Computed values

1. GeSi2Sn2 (C2/m, No. 12), substitutional P on the Ge site, 1 out of 6: SOGGA11 (remark: doubtful: it includes the strain energy of another functional's geometry) substitution energy -0.04 eV
2. Pt6AgIn (P4/mmm), Mg substituting for Ag, 1 in 4: SevenNet-0 (machine-learned potential) substitution energy -2.44 eV
3. triiron tetraoxide (Amm2, No. 38), substitutional Ca on the Fe site (site 1 of 2), 1 out of 18: PBEsol (remark: doubtful: it relaxed to a cell whose proportions differ from the given one's by over 8%) substitution energy -4.01 eV
4. GeO8Zr3 (I-42m, No. 121), substitutional Ru on the Ge site, 1 out of 4: r²SCAN+D3(BJ) substitution energy 4.08 eV
5. Cu4GaPd7 (P-3m1, No. 164), substitutional Pt on the Pd site (next to 6 Cu and 8 Pd), 1 out of 21: r²SCAN+SOC (remark: doubtful: it includes the strain energy of another functional's geometry) substitution energy 0.02 eV
6. Ge2RuV5 (P-4m2, No. 115), substitutional Cu on the Ru site, 1 out of 4: r²SCAN+rVV10 substitution energy 2.05 eV
7. Pd2Zn3 (R-3m, No. 166), substitutional In on the Zn site (next to 6 Pd and 8 Zn), 1 out of 21: r²SCAN+SOC substitution energy 0.23 eV
8. beryllium selenide (P-3m1, No. 164), substitutional As on the Se site, 1 out of 18: HSE06+D3(BJ) (remark: doubtful: it includes the strain energy of another functional's geometry) substitution energy 3.05 eV
9. AlPt3 (I4/mcm, No. 140), substitutional Ge on the Pt site (site 1 of 2), 1 out of 24: PET-OMat-S (machine-learned potential) substitution energy 0.09 eV
10. Pt3RhSi4Zr2 (P-4m2, No. 115), substitutional W on the Zr site, 1 out of 8: HSE06 (remark: doubtful: it includes the strain energy of another functional's geometry) substitution energy 4.49 eV
11. Mg2Cd3STe4 (Cm), Sb substituting for Mg, 1 in 6: r2SCAN substitution energy 3.58 eV
12. Sb2SeTe2 (P-1, No. 2), substitutional Br on the Se site (6-fold site), 1 out of 6: PET-MAD-S 1.6+D3(BJ) (machine-learned potential) substitution energy -0.29 eV
13. CoPdV2 (P4/mmm, No. 123), substitutional Cd on the Pd site, 1 out of 8: MACE-MPA-0 (machine-learned potential) substitution energy 1.16 eV
14. Nb3S4 (P63/m, No. 176), substitutional Ta on the Nb site, 1 out of 12: PBEsol substitution energy 0.29 eV
15. α-molybdenum diboride (P6/mmm, No. 191), substitutional Sb on the Mo site, 1 out of 18: LDA (remark: doubtful: it includes the strain energy of another functional's geometry) substitution energy 6.24 eV
16. Al3HfNi4 (R-3m, No. 166), substitutional Ga on the Al site (8-fold site), 1 out of 12: PET-MAD-S 1.6 (machine-learned potential) substitution energy 0.61 eV